Calculated properties

Compound  Space group  Functional  Result
TiGeO3  R-3  HSE06  calculated monolayer energy gap 2.71 eV
K2CeI6  R-3  HSE06  calculated monolayer energy gap 2.11 eV
VTaCSe2  No. 156  r²SCAN+rVV10  calculated monolayer energy gap 0.00 eV
MnInBr2Cl  P21/m  HSE06  calculated monolayer energy gap 3.64 eV
PtPd2I6  No. 12  r²SCAN+rVV10  calculated monolayer energy gap 0.92 eV; calculated minimum vertical band gap of the free-standing layer 1.26 eV; calculated monolayer bandgap with SOC 0.94 eV
ZrTeS2  No. 11  r²SCAN+rVV10  calculated monolayer energy gap 0.36 eV; calculated minimum vertical band gap of the free-standing layer 0.45 eV; calculated monolayer bandgap with SOC 0.43 eV
Mg5O6H2  No. 164  HSE06  calculated monolayer energy gap 3.82 eV
copper antimony disulfide  No. 62  HSE06  calculated monolayer energy gap 1.21 eV
silver(II) hexafluoroantimonate  No. 2  HSE06  calculated monolayer energy gap 3.08 eV
Ca2In2S5  P-3m1  r²SCAN+rVV10  calculated monolayer energy gap 1.36 eV
Ta2PtS6  C2/m  r²SCAN+rVV10  calculated monolayer energy gap 0.00 eV
ZrGa2I6  No. 148  HSE06  calculated monolayer energy gap 1.79 eV